Simulation summary

## 4H-SiC (P6<sub>3</sub>mc), V<sub>C</sub>-Si<sub>C</sub> pair, 4H polytype, charge +1, spin 1/2, on the quasi-cubic site of C and the quasi-cubic site of C, about C1 symmetry, nucleus: C with 4 Si at 1.84 to 1.91 Å, 1.84 Å from the atom with the most spin
HSE06 hybrid DFT results
isotropic ¹³C hyperfine coupling a: 15.6 MHz
axial ¹³C hyperfine coupling b (A∥ = a + 2b): 3.50 MHz
net spin on the atom (in its Voronoi cell): 0.035 electrons
net s spin on the atom (in its PAW sphere): 0.003 electrons
net p spin on the atom (in its PAW sphere): 0.016 electrons